Computed values

Task: estimate the r2SCAN+rVV10 result for SiH(NMe2)3 adsorbed on W(110), with half a layer of O in threefold hollows (2×1) (coverage 0.88 per nm², intact) (remark: at best metastable, as a reacted form is lower in r2SCAN+rVV10).
Answer: shortest N-W bond length between adsorbate and surface 2.29 Å, shortest Si-O bond length between adsorbate and surface 1.82 Å, largest Si-N bond length change upon adsorption 0.234 Å, largest C-N bond length change upon adsorption 0.041 Å and largest C-H bond length change upon adsorption -0.013 Å